DFT results

layered hexagonal (held flat) AlN with Hf on 6.25% of the cation sites and compensating vacancies on 2.08% of the cation sites, clamped to the wurtzite phase's (0001) plane at +2% biaxial strain, one quasi-random Al44Hf3N48 cell
functional: HSE06 on r2SCAN+rVV10 geometries
remark: this method missed its lab check
calculated band gap (counting any defect levels): 3.98 eV

Al,Gd-codoped m-HfO2 (P21/c), 6.25% Al and 6.25% Gd per cation site, compensating V_O on 3.12% of O sites, stress-free, one quasi-random Hf28Al2Gd2O62 cell
functional: r2SCAN
remark: not checked against measurements; 4f levels left out
calculated band gap (counting any defect levels): 4.33 eV

(101)-oriented TiO2/SiO2 superlattice in the rutile structure, 3 and 1 cation planes in turn, stress-free, space group P21/c
functional: DD-PBE0 on r2SCAN+rVV10 geometries
remark: not checked against measurements
calculated band gap: 3.26 eV

zincblende ZnO with 8.33% Sc and 4.17% charge-compensating vacancies on the cation sublattice, stress-free, one quasi-random Zn42Sc4O48 cell
functional: HSE06 on r2SCAN+rVV10 geometries
remark: this method missed its lab check
calculated band gap (counting any defect levels): 2.71 eV

(001) superlattice composed of the perovskites SrTiO3 and SrZrO3, 3 and 1 cation planes in turn, stress-free, space group Pc
functional: HSE06 on r2SCAN+rVV10 geometries
remark: not checked against measurements; its symmetry isn't settled
calculated band gap: 3.78 eV

polar o-HfO2 with 6.25% of the cations replaced by Ba and 3.12% of the O sites left vacant as compensation, clamped to the polar phase's (001) plane at +2% biaxial strain, in its own lowest orientation, one quasi-random Hf30Ba2O62 cell
functional: r2SCAN
remark: not checked against measurements
calculated band gap (counting any defect levels): 4.42 eV

zincblende Zn0.67Mg0.33O with 4.17% Ce and 4.17% charge-compensating vacancies on the cation sublattice, stress-free, one quasi-random Zn28Mg16Ce2O48 cell
functional: HSE06 on r2SCAN+rVV10 geometries
remark: this method missed its lab check
calculated band gap (counting any defect levels): 2.53 eV

monoclinic P21/c Hf0.75Zr0.25O2 with uncompensated V_O on 6.25% of the O sites, stress-free, one quasi-random Hf24Zr8O60 cell
functional: HSE06 on r2SCAN+rVV10 geometries
remark: not checked against measurements
calculated band gap (counting any defect levels): 1.55 eV

polar o-Hf0.5Zr0.5O2 with 6.25% of the cations replaced by Er and 1.56% of the O sites left vacant as compensation, (001) film at 0% biaxial strain, one quasi-random Hf15Zr15Er2O63 cell, uniform polarization reversal through the tetragonal structure
functional: HSE06 on r2SCAN+rVV10 geometries
remark: 4f levels left out
calculated band gap (at the transition state): 5.37 eV

polar orthorhombic (Pca21) HfO2 with La on 3.12% of the cation sites and H on 1.56% of the anion sites, stress-free, one quasi-random Hf31LaO63H cell, uniform polarization reversal through the tetragonal structure
functional: HSE06 on r2SCAN+rVV10 geometries
calculated band gap (at the transition state): 5.99 eV

monolayer PtSSe on monolayer GaS, S-Pt-Se from the bottom, in AbbA CaB stacking, sites lettered from the bottom, anions in capitals, strained to a common lattice
functional: r2SCAN+rVV10
remark: not checked against measurements
calculated band gap: 1.31 eV

a bilayer of GaSe-type Ga2SSe (S-Ga-Ga-Se from the bottom) on H-MoTe2 in AbA CbbC stacking, sites lettered from the bottom, anions in capitals, strained to a common lattice
functional: HSE06 on r2SCAN+rVV10 geometries
remark: not checked against measurements
calculated band gap: 1.33 eV

polar Pca2₁ phase of ZrO2 with 6.25 cat.% Sr and 6.25 cat.% W, stress-free, one quasi-random Zr28Sr2W2O64 cell
functional: PBEsol
remark: not checked against measurements
calculated band gap (counting any defect levels): 2.62 eV

w-Al0.67Sc0.33N:(Hf,C) with Hf substituting 2.08% of cations and C substituting 2.08% of anions, stress-free, one quasi-random Al31Sc16HfCN47 cell, lowest unconstrained path found for polarization reversal in 48 formula units
functional: HSE06 on r2SCAN+rVV10 geometries
calculated band gap (at the transition state): 3.25 eV

rs-Zn0.67Mg0.33O with 4.17% Sc and 2.08% charge-compensating vacancies on the cation sites, stress-free, one quasi-random Zn29Mg16Sc2O48 cell
functional: HSE06 on r2SCAN+rVV10 geometries
remark: this method missed its lab check
calculated band gap (counting any defect levels): 3.64 eV

C-substituted t-phase HfO2 (space group P42/nmc), 1.56% of anion sites C, 1.56% of O sites vacant for charge compensation, stress-free, Hf32CO62 cell
functional: LDA
remark: not checked against measurements
calculated band gap (counting any defect levels): 2.89 eV

polar o-ZrO2 with 18.8% of the cations replaced by Ho and 4.69% of the O sites left vacant as compensation, stress-free, one quasi-random Zr26Ho6O61 cell
functional: HSE06
remark: not checked against measurements; the polar phase is strongly distorted; a more distorted form of the stress-free polar phase is lower; 4f levels left out
calculated band gap (counting any defect levels): 5.03 eV

polar o-ZrO2 with 12.5% of the cations replaced by Pr and 3.12% of the O sites left vacant as compensation, stress-free, one quasi-random Zr28Pr4O62 cell
functional: HSE06
remark: not checked against measurements; the polar phase is strongly distorted; 4f levels left out
calculated band gap (counting any defect levels): 5.29 eV

zinc blende GaN with As on 2.08% of the anion sites, stress-free, Ga48N47As cell
functional: HSE06 on r2SCAN+rVV10 geometries
remark: this method missed its lab check
calculated band gap (counting any defect levels): 2.63 eV

AlN in the flat-layer P6_3/mmc-type hexagonal structure (planarity imposed), with Mg on 8.33% and Zr on 8.33% of cation sites, clamped to the wurtzite phase's (0001) plane at -1% biaxial strain, one quasi-random Al40Mg4Zr4N48 cell
functional: HSE06 on r2SCAN+rVV10 geometries
remark: this method missed its lab check
calculated band gap (counting any defect levels): 2.76 eV

layered hexagonal (held flat) Al0.67Sc0.33N with Ca on 4.17% of the cation sites and Ti on 4.17% of the cation sites, stress-free, one quasi-random Al28Sc16Ti2Ca2N48 cell
functional: HSE06 on r2SCAN+rVV10 geometries
remark: this method missed its lab check
calculated band gap (counting any defect levels): 2.20 eV

P21/c Hf0.5Zr0.5O2 with 18.8% of the cations replaced by Tb, charge-balanced by O vacancies at 4.69% site concentration, stress-free, one quasi-random Hf13Zr13Tb6O61 cell
functional: HSE06 on r2SCAN+rVV10 geometries
remark: not checked against measurements; 4f levels left out
calculated band gap (counting any defect levels): 5.25 eV

AlN in the flat-layer P6_3/mmc-type hexagonal structure (planarity imposed), with Li on 8.33% and Si on 16.7% of cation sites, stress-free, one quasi-random Al36Si8Li4N48 cell
functional: HSE06 on r2SCAN+rVV10 geometries
remark: this method missed its lab check
calculated band gap (counting any defect levels): 3.75 eV

CaTiO3-based perovskite alloy with 2 Ba on the Ca sublattice and 2 Zr on the Ti sublattice per 8 formula units, one quasi-random cell, stress-free, space group Cc
functional: HSE06 on r2SCAN+rVV10 geometries
remark: not checked against measurements
calculated band gap: 4.22 eV

polar Pca2₁ phase of ZrO2 with 6.25 cat.% Ca and 12.5 cat.% Ta, stress-free, one quasi-random Zr26Ta4Ca2O64 cell
functional: PBEsol
remark: not checked against measurements
calculated band gap (counting any defect levels): 3.57 eV

wurtzite AlN with Be on 4.17% of the cation sites and Ti on 4.17% of the cation sites, stress-free, one quasi-random Al44Be2Ti2N48 cell, uniform polarization reversal through the layered hexagonal structure
functional: HSE06 on r2SCAN+rVV10 geometries
calculated band gap (at the transition state): 3.09 eV

polar Pca2₁ phase of ZrO2 with 6.25 cat.% Al and 6.25 cat.% Ta, (001) film at 0% biaxial strain, one quasi-random Zr28Al2Ta2O64 cell, uniform polarization reversal with oxygen crossing the cation planes, through Pbcm
functional: HSE06 on r2SCAN+rVV10 geometries
calculated band gap (at the transition state): 5.18 eV

polar Pca2₁ phase of Hf0.5Zr0.5O2 with 3.12 cat.% Ge and 3.12 cat.% Ce, stress-free, one quasi-random Hf15Zr15GeCeO64 cell, uniform polarization reversal through the tetragonal structure
functional: HSE06 on r2SCAN+rVV10 geometries
calculated band gap (at the transition state): 4.09 eV

single layer PbSnS2 of SnS type (upper: Sn and S, lower: Pb and S), relaxed from a polar start
functional: HSE06 on r2SCAN+rVV10 geometries
remark: not checked against measurements
calculated band gap: 2.09 eV

lutetium-doped tetragonal HfO2 (space group P42/nmc) with Lu on 6.25% of its cation sites and compensating vacancies on 1.56% of its O sites, clamped to the polar phase's (001) plane at +2% biaxial strain, in its own lowest orientation, one quasi-random Hf30Lu2O63 cell
functional: LDA
remark: not checked against measurements; the tetragonal cell is distorted, and is tetragonal only on average
calculated band gap (counting any defect levels): 4.19 eV

monoclinic (P21/c) ZrO2 with Zn on 3.12% of the cation sites and compensating vacancies on 1.56% of the O sites, clamped to the polar phase's (001) plane at +2% biaxial strain, in its own lowest orientation, one quasi-random Zr31ZnO63 cell
functional: HSE06 on r2SCAN+rVV10 geometries
remark: not checked against measurements
calculated band gap (counting any defect levels): 5.28 eV

ML NbOBr2 (structure type: NbOI2), at +2% strain along the metal-oxygen chain axis with the other axis held, relaxed from a polar start
functional: HSE06 on r2SCAN+rVV10 geometries
remark: not checked against measurements
calculated band gap: 2.00 eV